Calculated properties

formula	symmetry	method	result
K2LiCu2Cl6	C2/m	r2SCAN+U+rVV10	absolute value of the nuclear quadrupole coupling constant of lithium 0.069 MHz; highest ν_NQR(Li) 0.035 MHz; zz component of the Cu electric-field-gradient tensor in its principal axis system -3.70 ×10²¹ V/m²; copper electric field gradient (EFG) asymmetry parameter 0.55; absolute value of the nuclear quadrupole coupling constant of copper 19.7 MHz; highest ν_NQR(Cu) 10.3 MHz
Rb2KRuOF5	I4mm	r²SCAN	absolute value of the nuclear quadrupole coupling constant of potassium 0.576 MHz; highest ν_NQR(K) 0.288 MHz; zz component of the Ru electric-field-gradient tensor in its principal axis system 6.26 ×10²¹ V/m²; ruthenium electric field gradient (EFG) asymmetry parameter 0.00; absolute value of the nuclear quadrupole coupling constant of ruthenium 69.6 MHz; highest ν_NQR(Ru) 20.9 MHz
Ba4PdAu	P4/mmm	r²SCAN	absolute value of the nuclear quadrupole coupling constant of palladium 13.8 MHz; highest ν_NQR(Pd) 4.13 MHz
K2SrMgSb2	Pmc21	r2SCAN+rVV10	absolute value of the nuclear quadrupole coupling constant of magnesium 3.60 MHz; highest ν_NQR(Mg) 0.999 MHz
C13H10BrNO2	P-1	r2SCAN+rVV10	absolute value of the nuclear quadrupole coupling constant of bromine 548 MHz; highest ν_NQR(Br) 274 MHz
SrAl2	Imma	r²SCAN	absolute value of the nuclear quadrupole coupling constant of aluminum 1.85 MHz; highest ν_NQR(Al) 0.493 MHz
Li6Hf2ZrN6	P-31m	r²SCAN	absolute value of the nuclear quadrupole coupling constant of hafnium 453 MHz; highest ν_NQR(Hf) 97.2 MHz; zz component of the Zr electric-field-gradient tensor in its principal axis system 2.81 ×10²¹ V/m²; zirconium electric field gradient (EFG) asymmetry parameter 0.00; absolute value of the nuclear quadrupole coupling constant of zirconium 12.0 MHz; highest ν_NQR(Zr) 3.59 MHz
CsKPuF6	P-31c	r2SCAN+U	absolute value of the nuclear quadrupole coupling constant of potassium 2.54 MHz; highest ν_NQR(K) 1.30 MHz; zz component of the F electric-field-gradient tensor in its principal axis system 3.56 ×10²¹ V/m²; fluorine electric field gradient (EFG) asymmetry parameter 0.02
RbLi2SbS4	I-42m	r2SCAN+rVV10	absolute value of the nuclear quadrupole coupling constant of lithium 0.151 MHz; highest ν_NQR(Li) 0.076 MHz; zz component of the Sb electric-field-gradient tensor in its principal axis system -1.48 ×10²¹ V/m²; antimony electric field gradient (EFG) asymmetry parameter 0.00; absolute value of the nuclear quadrupole coupling constant of antimony 19.4 MHz; highest ν_NQR(Sb) 5.83 MHz
CsKSiTeSe2	P-1	r2SCAN+rVV10	absolute value of the nuclear quadrupole coupling constant of potassium 1.62 MHz; highest ν_NQR(K) 0.811 MHz; zz component of the Si electric-field-gradient tensor in its principal axis system -3.21 ×10²¹ V/m²; silicon electric field gradient (EFG) asymmetry parameter 0.81; zz component of the Te electric-field-gradient tensor in its principal axis system -45.4 ×10²¹ V/m²; tellurium electric field gradient (EFG) asymmetry parameter 0.62
Cs3Np3ZrS8	R-3m	r2SCAN+rVV10	absolute value of the nuclear quadrupole coupling constant of zirconium 4.43 MHz; highest ν_NQR(Zr) 1.33 MHz
BaCaAgZn	Amm2	r²SCAN	absolute value of the nuclear quadrupole coupling constant of zinc 10.3 MHz; highest ν_NQR(Zn) 3.09 MHz
Ca2Ga2SiO6(OH)2	I-42m	r²SCAN	absolute value of the nuclear quadrupole coupling constant of gallium 15.4 MHz; highest ν_NQR(Ga) 8.32 MHz; zz component of the H electric-field-gradient tensor in its principal axis system 4.58 ×10²¹ V/m²; hydrogen electric field gradient (EFG) asymmetry parameter 0.00; absolute value of the nuclear quadrupole coupling constant of hydrogen 0.316 MHz; highest ν_NQR(H) 0.237 MHz
Ca4InGa2	R-3m	r²SCAN	absolute value of the nuclear quadrupole coupling constant of gallium 0.997 MHz; highest ν_NQR(Ga) 0.498 MHz
SrRu2Si2	I4/mmm	r²SCAN	absolute value of the nuclear quadrupole coupling constant of ruthenium 101 MHz; highest ν_NQR(Ru) 30.4 MHz; zz component of the Si electric-field-gradient tensor in its principal axis system 4.06 ×10²¹ V/m²; silicon electric field gradient (EFG) asymmetry parameter 0.00
HfZrBiAs	P-3m1	r²SCAN	absolute value of the nuclear quadrupole coupling constant of zirconium 6.68 MHz; highest ν_NQR(Zr) 2.01 MHz; zz component of the Bi electric-field-gradient tensor in its principal axis system -10.6 ×10²¹ V/m²; bismuth electric field gradient (EFG) asymmetry parameter 0.00; absolute value of the nuclear quadrupole coupling constant of bismuth 108 MHz; highest ν_NQR(Bi) 18.0 MHz
HgBeO2	I-42d	r²SCAN	absolute value of the nuclear quadrupole coupling constant of oxygen 1.95 MHz; highest ν_NQR(O) 0.522 MHz
Ca4In2Al	R-3m	r²SCAN	absolute value of the nuclear quadrupole coupling constant of aluminum 0.470 MHz; highest ν_NQR(Al) 0.141 MHz
Ca2LaGeS4Cl3	Cmc21	r²SCAN	absolute value of the nuclear quadrupole coupling constant of lanthanum 37.2 MHz; highest ν_NQR(La) 7.97 MHz; zz component of the Ge electric-field-gradient tensor in its principal axis system -1.42 ×10²¹ V/m²; germanium electric field gradient (EFG) asymmetry parameter 0.58; absolute value of the nuclear quadrupole coupling constant of germanium 6.73 MHz; highest ν_NQR(Ge) 1.09 MHz
KAsP2O8	P-3	r²SCAN	absolute value of the nuclear quadrupole coupling constant of arsenic 2.44 MHz; highest ν_NQR(As) 1.22 MHz; zz component of the P electric-field-gradient tensor in its principal axis system -5.86 ×10²¹ V/m²; phosphorus electric field gradient (EFG) asymmetry parameter 0.00
GeS (germanium(II) sulfide)	P4/nmm	r2SCAN+rVV10	absolute value of the nuclear quadrupole coupling constant of sulfur 0.522 MHz; highest ν_NQR(S) 0.261 MHz
CsGdS4	P4/nbm	r2SCAN+rVV10	absolute value of the nuclear quadrupole coupling constant of gadolinium 116 MHz; highest ν_NQR(Gd) 58.0 MHz; zz component of the S electric-field-gradient tensor in its principal axis system 25.7 ×10²¹ V/m²; sulfur electric field gradient (EFG) asymmetry parameter 0.05; absolute value of the nuclear quadrupole coupling constant of sulfur 43.1 MHz; highest ν_NQR(S) 21.5 MHz
Cu3Ni4NbO12	Im-3	r2SCAN+U	absolute value of the nuclear quadrupole coupling constant of nickel 2.26 MHz; highest ν_NQR(Ni) 1.13 MHz; zz component of the Nb electric-field-gradient tensor in its principal axis system 0.00 ×10²¹ V/m²; zz component of the O electric-field-gradient tensor in its principal axis system -5.93 ×10²¹ V/m²; oxygen electric field gradient (EFG) asymmetry parameter 0.85; absolute value of the nuclear quadrupole coupling constant of oxygen 3.67 MHz
Rb2H(BH4)	Imm2	r²SCAN	absolute value of the nuclear quadrupole coupling constant of boron 0.148 MHz; highest ν_NQR(B) 0.081 MHz